Calculated properties

With DD-r2SCAN, we obtain for a nearest-neighbor V_O–Ti_Ga pair in beta-gallium sesquioxide (6 O around the Ga site (mean 2.00 Å) and 3 Ga around the O site (mean 1.87 Å), M = 1 μ_B for charge +2, 0 μ_B for charge +1, charge +2 in its metastable form) (remark: one charge is never the lowest (negative U); the pair isn't bound at some charges) a configuration-coordinate difference ΔQ between the q = +2 and q = +1 equilibrium geometries of 3.65 amu^½ Å and a maximum atomic displacement between charge states +2 and +1 of 0.27 Å. Calculations on a nearest-neighbor F_i–Sc_Ga pair in wurtzite gallium mononitride (P63mc, no. 186) (M_tot = 0 μ_B at q = +1, M_tot = 1 μ_B at q = 0) with HSE06 (remark: the same atoms are lower as another defect; one charge is never the lowest (negative U)) yield a configuration-coordinate difference ΔQ between the q = +1 and q = 0 equilibrium geometries of 6.03 amu^½ Å and a maximum atomic displacement between charge states +1 and 0 of 1.20 Å. With HSE06, we obtain for interstitial H near the interface of amorphous Al2O3 on bixbyite In2O3(001) (1.2 Å into the amorphous Al2O3 from interface 1, bonded to 1 O at charge +1, bonded to 2 In at charge -1) (remark: one site in one model; a metastable level; its depth differs with its charge; this method missed its lab check; includes rebonding) a configuration-coordinate difference ΔQ between the 0 and -1 charge states of 13.6 amu^½ Å. With r2SCAN, we obtain for a nearest-neighbor H_i–Mg_C pair in diamond (carbon) (M_tot = 2 μ_B at q = +1, M_tot = 1 μ_B at q = 0) a configuration-coordinate difference ΔQ between the q = +1 and q = 0 equilibrium geometries of 0.68 amu^½ Å and a maximum atomic displacement between charge states +1 and 0 of 0.34 Å.